Simulation summary

| compound | space group | theory | result |
|---|---|---|---|
| In₃MnTl₄S₈ | R3̄m, no. 166 | r²SCAN | nearest neighbours (Mn–S) 2.56 Å; nearest neighbours (In–S) 2.64 Å; nearest neighbours (Tl–S) 3.16 Å |
| Tl3BiNp2O9 | P-3m1 | r²SCAN | nearest neighbours (Np–O) 2.02 Å; nearest neighbours (Bi–O) 2.34 Å; nearest neighbours (Tl–O) 3.04 Å |
| V₂YLaO₈ | I4̄m2, no. 119 | r²SCAN | nearest neighbours (V–O) 1.71 Å; nearest neighbours (Y–O) 2.37 Å; nearest neighbours (La–O) 2.42 Å |
| Au₄PdLa | P6̄m2, no. 187 | r²SCAN | nearest neighbours (Au–Au) 2.75 Å; nearest neighbours (Pd–Au) 2.81 Å; nearest neighbours (La–Au) 3.19 Å |
| SnY₃Te₂ | C2/c, no. 15 | r2SCAN+rVV10 | nearest neighbours (Y–Sn) 3.02 Å; nearest neighbours (Y–Te) 3.09 Å |
| KC₃O₅N₄H | P1̄, no. 2 | r²SCAN | nearest neighbours (C–H) 1.08 Å; nearest neighbours (O–N) 1.24 Å; nearest neighbours (C–N) 1.29 Å; nearest neighbours (C–O) 1.33 Å; nearest neighbours (K–O) 2.73 Å |
| AuRuLa₂ | Amm2, no. 38 | r²SCAN | nearest neighbours (La–Ru) 2.35 Å; nearest neighbours (Ru–Au) 3.13 Å |
| CrO₅As | P2₁/c, no. 14 | r2SCAN+U+rVV10 | nearest neighbours (Cr–O) 1.54 Å; nearest neighbours (As–O) 1.68 Å |